Simulation summary

## cubic calcium thallium nitride Ca3TlN (space group Pm-3m), (110) surface
r²SCAN results
workfunction: 2.44 eV